First-principles data

Q: What does DFT (r2SCAN) give for the (101) surface of LaCr2P2 [I4/mmm] (3.6 Å film)?
A: The calculated band gap is 0.00 eV.

Q: What does hybrid DFT (HSE06) give for monoclinic Ga5Al7 [C2/m]?
A: The calculated band gap is 0.00 eV.

Task: estimate the mBEEF result for a (100)-oriented surface of orthorhombic GaAlNAs [Pmn2_1] (3.5 Å thick film).
Answer: calculated band gap 2.35 eV

Task: estimate the hybrid DFT (HSE06) result for the (010) surface of Y3Ru2Ge4 [C2/m] (6.4 Å film).
Answer: calculated band gap 0.00 eV